Calculated properties

At the r²SCAN+D3(BJ) level, TaVSn2Se8 (P-1) (remark: doubtful: the cell and its end members may not have kept one structure) shows an energy of mixing from TaSnSe4 and VSnSe4 in the C2/m structure of -23.21 meV/atom.
According to PBEsol, LaSiZr (1 0 0) (P4/nmm, tetragonal) (slab thickness = 4.3 Å) has a work function of 2.84 eV.
According to HSE06, a (100)-oriented slab of Au6HfPd2 (approximately 12 Å thick, indexed in the ordered unit cell, with Cu on the outermost Au sites) has a work function of 4.44 eV.
According to mBEEF, Ce at the Nb position (Ce_Nb) in B1 CNb (1 out of 16) has a density of states within about 0.4 eV of the Fermi level of 0.360 states/eV per atom.